{"compound": "hydroxylated (1̄11) surface of monoclinic HfO₂ (2.3 terminal OH/nm², 2.3 bridging OH/nm², 2.3 H₂O/nm²)", "system": "O atom (in C5H7O2; bonded to C; accepting 3 H bonds from O) of reacted acetylacetone (enol) (split into C5H7O2 (on Hf) and H (on O)), adsorbed at a surface density of 0.76 × 10¹⁴ per cm²", "method": "r2SCAN on r2SCAN+rVV10 geometries", "remark": "other products may be lower", "Bader charge of O (ground state) [e]": -1.25, "Bader charge of O (with the core hole, counting its charge) [e]": -0.75, "adsorbate's gain of Bader electrons with the core hole (which overstates the charge transfer)": 0.16}
{"compound": "wurtzite AlN", "space_group": "P63mc", "system": "Tc on Al's site, charge +1, spin 1/2, about Cs symmetry, nucleus: Al with 4 N at 1.87 to 1.91 Å, 3.16 Å from the atom with the most spin, mean of 2 alike", "method": "PBEsol on HSE06 geometries", "remark": "the isotropic part lacks core polarization", "isotropic ²⁷Al hyperfine coupling a [MHz]": 17.7, "axial ²⁷Al hyperfine coupling b (A∥ = a + 2b) [MHz]": 1.89}